Simulation summary

Compound	Method	Result
the gas-phase reaction Si(OEt)4 + H2O → Si(OH)(OEt)3 + EtOH	PBE0-D3(BJ)	absolute value of the TS imaginary frequency 887 cm-1; r‡(O···H), breaking 1.291 angstrom; r‡(Si···O), breaking 1.827 angstrom; length of the incipient O-H bond at the first-order saddle point 1.129 angstrom; length of the incipient Si-O bond at the first-order saddle point 1.882 angstrom
gas-phase reaction ZrCl4 + H2O → ZrCl3(OH) + HCl	PBE0-D3(BJ)	absolute value of the TS imaginary frequency 454 cm-1; r‡(O···H), breaking 1.388 angstrom; r‡(Zr···Cl), breaking 2.802 angstrom; length of the incipient Cl-H bond at the first-order saddle point 1.417 angstrom; length of the incipient Zr-O bond at the first-order saddle point 2.021 angstrom
gas-phase reaction SiH2(NEt2)2 → SiH(NEt2) + HNEt2	PBE0-D3(BJ)	absolute value of the TS imaginary frequency 1522 cm-1; r‡(Si···H), breaking 1.610 angstrom; r‡(Si···N), breaking 1.902 angstrom; length of the incipient N-H bond at the first-order saddle point 1.394 angstrom
the gas-phase reaction ZnH(OiPr) → ZnH2 + Me2CO	PBE0-D3(BJ)	absolute value of the TS imaginary frequency 609 cm-1; r‡(C···H), breaking 1.698 angstrom; r‡(Zn···O), breaking 2.017 angstrom; length of the incipient Zn-H bond at the first-order saddle point 1.645 angstrom